| Compound | System | Method | Remark | Height above the topmost non-hydrogen atom of the adsorbate-free surface [Å] |
|---|---|---|---|---|
| amorphous SiO2 with 4.1 Si-CH3 per nm² | Xe atom (no bond to the surface) of reacted XeF2 (split into Xe (with no bond to the surface), CH3F (with CH3 from the slab, with no bond to the surface) and F (on Si)), coverage 0.69 per nm² | r2SCAN+rVV10 | one small patch, and a learned potential made the glass; other products may be lower | -1.2 |
| bare Ru(0001) | C atom (in C14H17Ru; bonded to 3 C and Ru; C-C 1.44 to 1.50 Å, C-Ru 2.18 Å) of the adsorbed product of the step Ru(EtCp)2 → C14H17Ru* + H* (Ru(EtCp)2 dissociates at a C-H bond of an ethyl's CH3), coverage 0.99 per nm² | r2SCAN+rVV10 | the product may have lower forms | 2.7 |